HSE06 run on tetragonal V2TaTiGe2 (space group P4mm) finished: second-order elastic constant C33 = 386.5 GPa, second-order elastic constant C44 = 74.57 GPa, VRH Poisson's ratio = 0.331
GGA-PBEsol run on Hf4CB3 (space group P4/mmm) finished: second-order elastic constant C33 = 445.2 GPa, second-order elastic constant C44 = 81.20 GPa, VRH Poisson's ratio = 0.253, longitudinal acoustic velocity (polycrystalline average) = 5.400 km/s, transverse wave speed c_T in a polycrystalline solid = 3.106 km/s, θ_D from elastic constants = 433.5 K
GGA-PBEsol run on tetragonal Al3Cu2Ru (space group P4/mmm) finished: second-order elastic constant C33 = 227.3 GPa, second-order elastic constant C44 = 108.8 GPa, Drude ħω_p (rms average over x, y and z) = 5.511 eV, bare in-plane plasma frequency ω_p,ab = 6.007 eV, bare c-axis plasma frequency ω_p,c = 4.354 eV, ⟨ρλ⟩ (orientational average) = 15.16 10⁻¹⁶ Ω m²
LDA run on trigonal SnGe2O6 (space group P-31m) finished: second-order elastic constant C33 = 291.2 GPa, second-order elastic constant C44 = 127.8 GPa, VRH Poisson's ratio = 0.275, longitudinal acoustic velocity (polycrystalline average) = 7.495 km/s, transverse wave speed c_T in a polycrystalline solid = 4.175 km/s, θ_D from elastic constants = 638.8 K
HSE06 run on tetragonal Pt2TiScCa (space group I-4m2) finished: second-order elastic constant C33 = 146.4 GPa, second-order elastic constant C44 = 29.29 GPa, VRH Poisson's ratio = 0.383, longitudinal acoustic velocity (polycrystalline average) = 4.172 km/s, transverse wave speed c_T in a polycrystalline solid = 1.815 km/s, θ_D from elastic constants = 220.5 K
GGA-PBEsol run on HfZrGeN (space group P-6m2) finished: second-order elastic constant C33 = 275.5 GPa, second-order elastic constant C44 = 127.7 GPa, VRH Poisson's ratio = 0.294, longitudinal acoustic velocity (polycrystalline average) = 5.418 km/s, transverse wave speed c_T in a polycrystalline solid = 2.925 km/s, θ_D from elastic constants = 392.6 K
HSE06 run on rhombohedral W6Ta (space group R-3m) finished: second-order elastic constant C33 = 500.5 GPa, second-order elastic constant C44 = 172.0 GPa, VRH Poisson's ratio = 0.285, longitudinal acoustic velocity (polycrystalline average) = 5.244 km/s, transverse wave speed c_T in a polycrystalline solid = 2.875 km/s, θ_D from elastic constants = 378.1 K
HSE06 run on MgNb2Ir3 (space group P4/mmm) finished: second-order elastic constant C33 = 304.7 GPa, second-order elastic constant C44 = 114.4 GPa, VRH Poisson's ratio = 0.370, longitudinal acoustic velocity (polycrystalline average) = 4.577 km/s, transverse wave speed c_T in a polycrystalline solid = 2.077 km/s, θ_D from elastic constants = 279.9 K